Simulation summary

At the DFT (PBEsol) level, rhombohedral Ag2Sb [R-3m, #166] (remark: without LO-TO splitting) shows a top optical phonon of 153 cm-1.